DFT results

HSE06 (relaxed in HSE06) predicts that F on O's site in amorphous InGaZnO4 of low density (4.75 g/cm³) (at an O site originally bonded to Ga at 1.84 Å, Ga at 2.02 Å, In at 2.25 Å, Zn at 2.35 Å) (remark: a learned potential made the glass; not checked against measurements; one site in one model; includes a lasting rearrangement of the glass) has a transition level below conduction band (+1/-1) of -0.41 eV.